PBE0-D3(BJ)/SMD//B3LYP-D4 run on the aqueous reaction HOCl + SiH(SiH3)3 → HCl + Si(OH)(SiH3)3, undissociated molecules at 1 mol/L in pure water, no explicit solvent (remark: checked against only a few measurements) finished: free energy of reaction ΔGr (T = 25 °C) = -302.2 kJ mol⁻¹
DFT (r2SCAN) run on ZnO [P63mc], Li on Zn's site at the inversion domain boundary of the type IDB* on (10-10), charge -1 (remark: not checked against measurements) finished: segregation energy at the site closest to the fault plane (negative = bound) = -0.064 eV
r2SCAN+rVV10 run on MgO(100) from a bare start, with 0.7 O per nm² substituted, each by 2 Cl, 1.41 nm² cell finished: mean Bader charge before modification of surface Mg bonded to 1 Cl of the added atoms = 1.74 e, mean net atomic charge (Bader) after modification, surface Mg with 1 added Cl neighbors = 1.74 e, mean interatomic distance, prior to modification, along the Mg–O back bonds that stay intact, for surface Mg binding 1 added Cl = 2.094 angstrom, mean bond distance from surface Mg carrying 1 added Cl to its back-bonded O neighbours, intact bonds, after modification = 2.093 angstrom
rev-vdW-DF2//r2SCAN+rVV10 run on dimerized Si(100)-(2×1) surface saturated with one Cl atom per dimer atom, reaction GeCl4 → GeCl3* + Cl* (opening one of the surface's Si-Si bonds), 1.18 nm² cell (remark: r2SCAN+rVV10 missed its lab check on barriers; a higher saddle may lie on the way; its electronic state is in doubt; the saddle covers only part of the step) finished: activation barrier relative to the adsorbed state = 1.91 eV, TS energy relative to separated reactants = 1.64 eV
B2GP-PLYP-D3(BJ)//ωB97X-D3(BJ) run on gaseous MoCpBr2, name: dibromo(cyclopentadienyl)molybdenum (remark: the doublet is spin-contaminated, so the true gap may differ much) finished: electronic energy of the doublet relative to the quartet = 0.28 eV
r2SCAN+rVV10 run on calcium- and zirconium-codoped wurtzite GaN, with 8.33% and 8.33% of cation sites occupied, respectively, (0001) film at 0% biaxial strain, one quasi-random Ga40Ca4Zr4N48 cell finished: mean in-plane Born effective charge of Ga (plane normal to c) = 2.67 e, mean Born dynamical charge of Ga along [0001] or [001] (c axis) = 2.79 e, mean in-plane Born effective charge of Ca (plane normal to c) = 2.18 e, mean Born dynamical charge of Ca along [0001] or [001] (c axis) = 2.40 e, mean in-plane Born effective charge of Zr (plane normal to c) = 3.86 e, mean Born dynamical charge of Zr along [0001] or [001] (c axis) = 4.36 e
r2SCAN+rVV10 run on Mg-doped polar orthorhombic ZrO₂ (Pca2₁) with Mg on 6.25% of cation sites and charge-compensating vacancies on 3.12% of O sites, (001) film at 0% biaxial strain, one quasi-random Zr30Mg2O62 cell (remark: not checked against measurements; the polar phase is strongly distorted) finished: average high-frequency dielectric constant ε∞ = 4.90
ωB97M-V//ωB97X-D3(BJ) run on the gas-phase reaction Zr(N(CH3)2)4 + cyclo[CH2SiH2CH2SiH2] → Zr(CH2SiH2CH2SiH2N(CH3)2)(N(CH3)2)3, second reactant: a molecular model of a carbosilane ring of two Si; surface modeled: a low-k organosilicate (remark: not checked against measurements; the new group bends back onto the metal, which a surface may not allow) finished: 298 K reaction enthalpy = -88.0 kJ mol⁻¹, Gibbs free energy of reaction at 100 °C and 1 bar = -9.0 kJ mol⁻¹, Gibbs free energy of reaction at 200 °C and 1 bar = 11.2 kJ mol⁻¹, Gibbs free energy of reaction at 300 °C and 1 bar = 31.0 kJ mol⁻¹, Gibbs free energy of reaction at 400 °C and 1 bar = 50.4 kJ mol⁻¹
DD-RSH-CAM run on 4H-SiC, vanadium substitutional on silicon, on the 2a site with 4 C neighbours at a mean 1.88 Å finished: shortest V–C bond length, q = +1 = 1.90 angstrom, V off-site displacement, q = +1 = 0.03 angstrom, shortest V–C bond length, q = 0 = 1.95 angstrom, V off-site displacement, q = 0 = 0.05 angstrom, shortest V–C bond length, q = -1 = 2.02 angstrom, V off-site displacement, q = -1 = 0.05 angstrom
r2SCAN+rVV10 run on phosphosilicate glass (PSG) with P:Si = 1:8 (Si₃₂P₄O₇₄ model), one Xe atom, at one cell's bottleneck, in a ring of 11 Si, 1 P and 12 O atoms, centred 2.09 Å from the nearest atom of the undisturbed glass, closest contact Xe to O 2.76 Å, at the transition state (remark: the glass is a bond-switching model) finished: highest harmonic vibrational wavenumber of the guest in the rigid glass = 140 1/cm, harmonic wavenumber ν̃ of the 2nd highest guest mode in a rigid glass matrix = 80 1/cm
r2SCAN+rVV10//rev-vdW-DF2 run on elementary step cyclo[C(CH₂CH₃)(SiCl₂)CHCHCHCH]* → C5H4Et* + SiCl₂* on IrSi(011) (Si termination, cell axes b < a < c) (remark: not checked against measurements) finished: reaction energy at infinite separation of the adsorbed species = 0.15 eV
detailed balance with unit sticking on optB88-vdW//rev-vdW-DF2 run on CH₃CHNH adsorbate on Rh(111) (remark: the same calculation in rev-vdW-DF2 missed its lab check on binding energies) finished: log10 of the desorption rate constant in s⁻¹ at 200 °C = 1.7, log10 of the desorption rate constant in s⁻¹ at 300 °C = 4.6, log10 of the desorption rate constant in s⁻¹ at 400 °C = 6.5
r2SCAN with semicore states run on reduced-density amorphous InGaZnO₄ (ρ = 4.75 g cm⁻³), O atom (bonded to 1 In, 1 Ga and 1 Zn at 1.81 to 2.15 Å), defect-free, quenched sample 7 (remark: such values missed their lab check; a learned potential made the glass) finished: electric quadrupole coupling constant C_Q of the O-17 nucleus = 5.07 MHz
rev-vdW-DF2 run on Ti(NH₂)Cl₃ adsorbate on the N/Ti-terminated TiN(100) facet finished: net atoms-in-molecules (AIM) charge of the adsorbate = -0.80 e, ΔWF on adsorption, 1.07 nm² per adsorbate = 0.81 eV, upper end of the adsorbate's harmonic vibrational spectrum = 3455 1/cm
r2SCAN + Boltzmann transport run on pristine (110) surface of Os₂Al₃-type Ru₂Al₃, 155 Å² surface cell (remark: this method missed its lab check on pure metals) finished: non-specularity 1 − p of electron scattering (0 if specular) = 0.419, surface-scattering contribution to the resistivity–thickness product per surface, thick-film limit, averaged over current directions = 21.34 μΩ cm nm, excess resistivity × film thickness per surface, thick-film limit, for current flow along [1-10] = 14.81 μΩ cm nm, excess resistivity × film thickness per surface, thick-film limit, for current flow along [001] = 27.85 μΩ cm nm, diffuse scattering fraction 1 - p before relaxation (0 for specular scattering) = 0.433, resistivity size-effect coefficient per surface, Δρ × t, thick-film limit, diffuse limit (p = 0) = 50.95 μΩ cm nm
ωB97M-V//ωB97X-D3(BJ) run on gaseous AlMe2(OCH2CF3), name: dimethyl(2,2,2-trifluoroethoxo)aluminium finished: contribution of carbon 2p atomic orbitals to the molecular orbital that loses an electron on vertical ionization = 68 %, contribution of oxygen 2p atomic orbitals to the molecular orbital that loses an electron on vertical ionization = 13 %, contribution of aluminum 3p atomic orbitals to the molecular orbital that loses an electron on vertical ionization = 6 %, contribution of hydrogen 1s atomic orbitals to the molecular orbital that loses an electron on vertical ionization = 6 %, contribution of carbon 2s atomic orbitals to the molecular orbital that loses an electron on vertical ionization = 4 %, root-mean-square (RMS) radius of the orbital from which the electron is removed in vertical ionization = 2.0 angstrom
HISS + transition-state theory with r2SCAN prefactors run on oxygen vacancy in amorphous In–Ga–Zn–O (In:Ga:Zn = 1:3:2), 168-atom sample no. 4 (remark: a learned potential made the glass; not checked against measurements; corrected for the glass's own relaxation) finished: common logarithm of the defect's diffusion coefficient in cm² s⁻¹, charge state +2, 100 °C = -26.6, common logarithm of the defect's diffusion coefficient in cm² s⁻¹, charge state +2, 200 °C = -21.1, common logarithm of the defect's diffusion coefficient in cm² s⁻¹, charge state +2, 300 °C = -17.5, common logarithm of the defect's diffusion coefficient in cm² s⁻¹, charge state +2, 400 °C = -15.0
transition-state theory on optB88-vdW//r2SCAN+rVV10 run on amorphous Al₂O₃ with 7.2 OH/nm², MoO2Cl2 adsorbed on a full inhibitor layer of hexamethyldisilazane (bound by SiMe3(NHSiMe3) + H* → SiC3H9* + SiC3H11N; 2.7 per nm²), less one molecule per cell,, 1.11 nm² cell, gas at 10 Pa (remark: not checked against measurements; one patch of a glass that a learned potential made; the slab has a lower form; with estimated vibrations) finished: log10 θ_mol,eq (fractional, non-reactive) at 400 °C = -4.7
DFT (r2SCAN) run on Sc-doped wurtzite AlN with Sc on 41.7% of cation sites, stress-free, one quasi-random Al28Sc20N48 cell, uniform polarization reversal through the layered hexagonal structure (remark: the same calculation in r2SCAN+rVV10 missed its lab check; probably an upper bound; real films switch at far lower fields) finished: theoretical intrinsic coercivity from the steepest slope of the polarization-reversal path, forward = 8.5 MV/cm, backward intrinsic coercive field (maximum-slope estimate from the switching path) = 8.7 MV/cm
detailed balance with unit sticking on rev-vdW-DF2 run on cyclo-C(CH₂CH₃)CH₂CH₂CH₂CH_ads at the Ru(0001) surface (remark: this method missed its lab check on binding energies) finished: log10 of the desorption rate constant in s⁻¹ at 200 °C = 0.8, log10 of the desorption rate constant in s⁻¹ at 300 °C = 3.8, log10 of the desorption rate constant in s⁻¹ at 400 °C = 5.9
B2GP-PLYP-D3(BJ)//ωB97X-D3(BJ) run on gaseous RhBr3, name: rhodium tribromide (remark: not checked against measurements; a ground state's spin is unsure; not a one-electron transition, so may not be a spectrum's first strong band) finished: negative-ion vertical detachment energy = 4.43 eV
r2SCAN+rVV10 run on amorphous SiO₂ with a surface OH density of 4.1 nm⁻², etch step (*O)3Si(OH) + H2O(g) + NH3(g) → (*O)2Si(OH)2 + *OH + NH3(g) (H2O breaking the Si-O back bond, with NH3 as the proton's relay), at the Si that starts bonded to O at 1.59, O at 1.62, O at 1.64 and O at 1.65 Å, whose 1.62 Å bond breaks, 1.45 nm² cell (remark: one patch of a glass that a learned potential made; one site of one small amorphous model; the surface is metastable, as it has a lower form) finished: vacuum-referenced highest occupied eigenvalue of the slab prior to the step = -8.14 eV, pre-reaction lowest unoccupied energy level of the slab with respect to vacuum = -1.94 eV, E_HOMO of the reacted slab (E_vac = 0, any gas product removed) = -8.24 eV, lowest unoccupied eigenvalue of the reacted slab, referenced to the vacuum level, with no gas-phase products present = -1.89 eV
DFT (LDA) run on antipolar orthorhombic (Pbca) ZrO₂ doped with 6.25 cat.% In, charge-compensated by oxygen vacancies on 1.56% of the O sites, stress-free, one quasi-random Zr30In2O63 cell (remark: not checked against measurements) finished: minimum pseudocubic lattice parameter = 4.994 angstrom, intermediate edge length of the pseudocubic cell = 5.051 angstrom, long-axis lattice parameter of the pseudocubic cell = 5.211 angstrom
r2SCAN+rVV10 run on an α-In2Se3-type monolayer of In2Se3, relaxed from a polar start, fourfold metal below and sixfold above (remark: not checked against measurements; another form is lower than the polar one) finished: valence band edge position EV relative to E_vac above the slab (at 0.30 of the path from Γ to M) = -6.708 eV, conduction band minimum at Γ relative to the top vacuum level = -5.505 eV
ωB97M-V/SMD//B3LYP-D4 run on rupture of the Si–N linkage of Si(OH)₃–NH₂ (a molecular model of silicon nitride) on reaction with the F⁻ ion in water, 4 further explicit waters, etchant at 1 mol/L, associative path (remark: this method missed its lab check; ωB97M-V's Si-N barriers are far below those from measured etch rates) finished: effective activation Gibbs energy at 25 °C (maximum rise above the lowest preceding minimum, reactants included) = 40.5 kJ mol⁻¹, log10 k (Eyring, per bond, k in s⁻¹, 25 °C, 1 M etchant) = 5.7, log_10 of the second-order transition-state theory rate constant per bond in M⁻¹ s⁻¹ (25 °C, dilute limit) = 5.7
DFT (r2SCAN) run on V_O in the m-HfO₂(010)/W(110) stack (two W(110) electrodes, O excess of 5.6 nm⁻²), 6.5 Å from the electrode's outer plane at interface 1, in the monoclinic HfO2, at a site bonded to 3 Hf, 9.4×10¹³ per cm² (remark: one site in one model; not checked against measurements) finished: formation energy with EF at the electrode Fermi level, relative to O₂ molecules = 6.76 eV, scavenging energy for moving this site's O to an interstitial site inside the electrode (negative = favourable) = 6.92 eV, energy to move O from this site to the nearer interface (negative if favorable) = 2.70 eV
B2GP-PLYP-D3(BJ)//ωB97X-D3(BJ) run on the gas-phase dissociative ionization e⁻ + FeOCl2 → FeOCl + Cl⁺ + 2 e⁻ (remark: not checked against measurements; the double hybrid and the other functionals disagree; spin-contaminated; a ground state's spin is unsure) finished: thermochemical threshold at 0 K = 14.17 eV
rev-vdW-DF2 run on decomposition of adsorbed SiI₂CH₃ to adsorbed CH₃ and adsorbed SiI₂ on the Mo(110) surface (remark: this method missed its lab check; a reactant or product has no intact minimum; further bonds break past the saddle) finished: forward activation barrier from the adsorbed reactant = 0.94 eV
PBE0-D3(BJ)/SMD//B3LYP-D4 with no outer waters run on the aqueous equilibrium [Ga(H2O)6]³⁺ + C5HF6O2⁻ ⇌ [Ga(C5HF6O2)(H2O)4]²⁺ + 2 H2O, ligand, in any protonation state: hexafluoroacetylacetonate (remark: the same calculation in ωB97M-V/SMD missed its lab check; the method's mean absolute error on like measurements is 8.8 log units) finished: log10 of the complex formation constant at 25 °C = 9.9
ωB97M-V/SMD//B3LYP-D4 run on HF₂⁻-induced rupture of the Si–Si bond in the model SiGe cluster SiH₂(OH)-Si(SiH₃)(GeH₃)₂ in water, 3 further explicit waters, etchant at 1 mol/L, associative path (remark: this method missed its lab check) finished: effective activation Gibbs energy at 25 °C (maximum rise above the lowest preceding minimum, reactants included) = 48.2 kJ mol⁻¹, log10 k (Eyring, per bond, k in s⁻¹, 25 °C, 1 M etchant) = 4.4, log_10 of the second-order transition-state theory rate constant per bond in M⁻¹ s⁻¹ (25 °C, dilute limit) = 4.4
PBEsol on HSE06 geometries run on C [Fd-3m], vacancy of C next to interstitial H, charge -2, spin 1/2, about Cs symmetry, nucleus: C with 4 C at 1.48 to 1.55 Å, 1.48 Å from the atom with the most spin, mean of 2 alike, the lower in isotropic coupling's size of 2 such finished: isotropic HFCC for ¹³C = -10.1 MHz, axial component b of the carbon-13 hyperfine tensor (A∥ = a + 2b) = 0.93 MHz, net spin within the atom's Voronoi cell = 0.001 electrons
DFT (r2SCAN) run on interstitial N in a stack of amorphous HfO2 between TaN(001) electrodes with 4.8 more O per nm², 1.6 Å from the electrode's outer plane at interface 1, 8.0×10¹³ per cm² (remark: one site in one model; not checked against measurements) finished: formation energy with EF at the electrode Fermi level, relative to N₂ molecules = 0.14 eV